We ran rev-vdW-DF2 on the band of the antisymmetric C-H stretch of CH3 bonded to C (2 modes per cell) at the reacting site after the step O-H* + SiMe3(OEt) → O-SiMe2(OEt)* + CH4 on α-cristobalite SiO2(101) with 4.9 single silanols per nm² (1.6 nm² cell) (remark: such values missed their lab check in r2SCAN+rVV10; the product may have lower forms) and found that its harmonic band position averaged over modes with intensities as weights is 3025 cm^-1.